Computed values

- hydrogen interstitial defect in amorphous In-Ga-Zn oxide of metal composition In:Ga:Zn = 3:1:1: HSE06 + transition-state theory with r²SCAN prefactors (remark: a learned potential made the glass; the activation energy is too high, to judge by measurements) standard deviation over samples of the activation energy of the defect's diffusivity (charge +1, 100 to 400 °C) 0.13 eV
- m-HfO2, arsenic incorporated on the hafnium sublattice, ground-state structure at each charge state q: HSE06 (remark: not checked against measurements) change in formation energy at a hydrostatic volume change of -1.5% (charge +1, Fermi level at the valence band top) -84 meV, change in formation energy at a hydrostatic volume change of +1.5% (charge +1, Fermi level at the valence band top) 69 meV, change in formation energy at -2% biaxial strain in the (001) plane (charge +1, Fermi level at the valence band top) -606 meV, change in formation energy at +2% biaxial strain in the (001) plane (charge +1, Fermi level at the valence band top) 363 meV, change in formation energy at -1% strain under uniaxial stress along [100] (charge +1, Fermi level at the valence band top) -73 meV, change in formation energy at +1% strain under uniaxial stress along [100] (charge +1, Fermi level at the valence band top) 72 meV